First-principles data

Sr8Zr3TiGe4O24 (Pm-3m), (310) surface; r²SCAN; surface energy γ 1.50 J/m^2
orthorhombic In2RhCa (Cmcm), (112) slab; r²SCAN; surface energy γ 0.96 J/m^2
monoclinic Ca2OBr2 (P21/c), (011) slab; r²SCAN; surface energy γ 0.34 J/m^2
tetragonal SnGaInBeAs4 (I-4), (100) slab; r²SCAN; surface energy γ 0.87 J/m^2
monoclinic Zn2CdK2GeTe6 (C2/c), (001) slab; r²SCAN; surface energy γ 0.17 J/m^2
triclinic Sb2Br5Cl (P1), (01-1) slab; r2SCAN+rVV10; surface energy γ 0.14 J/m^2
orthorhombic Pd2Ba3S (Pmmn), (001) slab; r²SCAN; surface energy γ 0.30 J/m^2
orthorhombic Ga2Be2O5 (Ima2), (211) slab; r²SCAN; surface energy γ 1.13 J/m^2
orthorhombic VCs3Se4 (Pnma), (011) slab; r²SCAN; surface energy γ 0.18 J/m^2
cubic ScCoTe (F-43m), (331) slab, treated as non-magnetic; r²SCAN (remark: may be polar); surface energy γ 1.39 J/m^2
tetragonal MgLa2C4 (P4/mbm), (111) slab; r²SCAN; surface energy γ 1.14 J/m^2
LiBO2 (C2/m), (11-1) surface; r²SCAN; surface energy γ 0.19 J/m^2
tetragonal Ga6Au4K (I4/mmm), (104) slab; r²SCAN; surface energy γ 0.65 J/m^2
4H-aluminum nitride (P63mc), (21-30) slab; r2SCAN+rVV10; surface energy γ 2.83 J/m^2
tetragonal copper(I) vanadate (I-42m), (101) slab; r2SCAN+U (remark: perhaps lowered by a distortion); surface energy γ 0.56 J/m^2
tetragonal Ti3HfO8 (P-4m2), (100) slab; r2SCAN+rVV10; surface energy γ 0.98 J/m^2